monoclinic AuGeTe4 in C2/m, no. 12
functional: r2SCAN+rVV10
electrons per atom (filled shells, Au 5d): 9.5
band centre from the Fermi level (filled shells, Au 5d): -5.01 eV
electrons per atom (filled shells, Ge 4s): 1.7
band centre from the Fermi level (filled shells, Ge 4s): -8.20 eV
electrons per atom (filled shells, Ge 4p): 2.5
electrons per atom (filled shells, Te 5s): 1.9

orthorhombic CoLaCa in Cmcm, no. 63
functional: DFT-r2SCAN
electrons per atom (filled shells, La 5d): 2.4
band centre from the Fermi level (filled shells, La 5d): -1.60 eV
electrons per atom (filled shells, La 4f): 0.2
band centre from the Fermi level (filled shells, La 4f): -1.37 eV
electrons per atom (filled shells, Co 3d): 7.8
band centre from the Fermi level (filled shells, Co 3d): -2.17 eV

tetragonal CuNi4La2As3 in P-4m2, no. 115
functional: DFT-r2SCAN
electrons per atom (filled shells, Cu 3d): 9.7
band centre from the Fermi level (filled shells, Cu 3d): -3.03 eV
electrons per atom (filled shells, As 4s): 1.5
band centre from the Fermi level (filled shells, As 4s): -11.71 eV
electrons per atom (filled shells, As 4p): 3.8
band centre from the Fermi level (filled shells, As 4p): -4.04 eV

monoclinic TlMnF4·H2O in C2/c, no. 15
functional: r2SCAN+U
electrons per atom (filled shells, Tl 6s): 1.9
band centre from the valence band top (filled shells, Tl 6s): -2.41 eV
electrons per atom (filled shells, Tl 6p): 0.4
band centre from the valence band top (filled shells, Tl 6p): -3.77 eV
electrons per atom (filled shells, Mn 3d): 4.8
band centre from the valence band top (filled shells, Mn 3d): -3.67 eV

trigonal Sc2CHF in P3m1, no. 156
functional: DFT-r2SCAN
electrons per atom (filled shells, Sc 3d): 1.6
band centre from the valence band top (filled shells, Sc 3d): -2.22 eV
electrons per atom (filled shells, C 2p): 3.5
band centre from the valence band top (filled shells, C 2p): -0.93 eV
electrons per atom (filled shells, H 1s): 1.3
band centre from the valence band top (filled shells, H 1s): -3.21 eV

Sc5Pd4Au in P4/mmm
functional: DFT-r2SCAN
electrons per atom (filled shells, Sc 3d): 1.8
band centre from the Fermi level (filled shells, Sc 3d): -2.43 eV
electrons per atom (filled shells, Pd 4d): 9.3
band centre from the Fermi level (filled shells, Pd 4d): -3.72 eV
electrons per atom (filled shells, Au 5d): 9.6
band centre from the Fermi level (filled shells, Au 5d): -5.24 eV

rhombohedral TlSbF6 in R-3m, no. 166
functional: DFT-r2SCAN
electrons per atom (filled shells, Sb 5p): 0.8
band centre from the valence band top (filled shells, Sb 5p): -4.79 eV
electrons per atom (filled shells, F 2p): 5.6
band centre from the valence band top (filled shells, F 2p): -2.72 eV

CsNaHfBr6 in P-31c
functional: r2SCAN+rVV10
electrons per atom (filled shells, Cs 5p): 6.0
band centre from the valence band top (filled shells, Cs 5p): -6.43 eV
electrons per atom (filled shells, Hf 5d): 2.5
electrons per atom (filled shells, Br 4p): 5.5
band centre from the valence band top (filled shells, Br 4p): -1.11 eV

tetragonal Ga2Nb5Ge in I4/mcm, no. 140
functional: DFT-r2SCAN
electrons per atom (filled shells, Nb 4d): 4.2
band centre from the Fermi level (filled shells, Nb 4d): -2.07 eV
electrons per atom (filled shells, Ga 4s): 1.0
band centre from the Fermi level (filled shells, Ga 4s): -7.01 eV
electrons per atom (filled shells, Ga 4p): 2.3
band centre from the Fermi level (filled shells, Ga 4p): -2.60 eV

tetragonal GaIn6Mg in P4/mmm, no. 123
functional: DFT-r2SCAN
electrons per atom (filled shells, Ga 4p): 1.6
band centre from the Fermi level (filled shells, Ga 4p): -3.64 eV

MnNiRuZn in P4mm
functional: DFT-r2SCAN
electrons per atom (filled shells, Zn 3d): 10
band centre from the Fermi level (filled shells, Zn 3d): -7.21 eV

rhombohedral Pt3Sr2O8 in R-3m, no. 166
functional: DFT-r2SCAN
electrons per atom (filled shells, Pt 5d): 7.6
band centre from the valence band top (filled shells, Pt 5d): -4.23 eV
electrons per atom (filled shells, O 2p): 5.0
band centre from the valence band top (filled shells, O 2p): -4.05 eV

Ag5Au4Zn2 in P2/m
functional: DFT-r2SCAN
electrons per atom (filled shells, Ag 4d): 9.9
band centre from the Fermi level (filled shells, Ag 4d): -4.60 eV
electrons per atom (filled shells, Au 5d): 9.8
band centre from the Fermi level (filled shells, Au 5d): -4.71 eV
electrons per atom (filled shells, Zn 3d): 10
band centre from the Fermi level (filled shells, Zn 3d): -7.86 eV

cubic IrRuNbMg in F-43m, no. 216
functional: DFT-r2SCAN
electrons per atom (filled shells, Nb 4d): 4.2
band centre from the Fermi level (filled shells, Nb 4d): -3.70 eV
electrons per atom (filled shells, Ru 4d): 7.5
band centre from the Fermi level (filled shells, Ru 4d): -2.86 eV
electrons per atom (filled shells, Ir 5d): 8.1
band centre from the Fermi level (filled shells, Ir 5d): -3.75 eV

hexagonal Ga3Rh2Y in P6/mmm, no. 191
functional: DFT-r2SCAN
electrons per atom (filled shells, Ga 4p): 2.2
band centre from the Fermi level (filled shells, Ga 4p): -3.78 eV

monoclinic Zn3Pd2Mg2 in C2/m, no. 12
functional: DFT-r2SCAN
electrons per atom (filled shells, Pd 4d): 9.7
band centre from the Fermi level (filled shells, Pd 4d): -3.38 eV
electrons per atom (filled shells, Zn 3d): 10
band centre from the Fermi level (filled shells, Zn 3d): -7.47 eV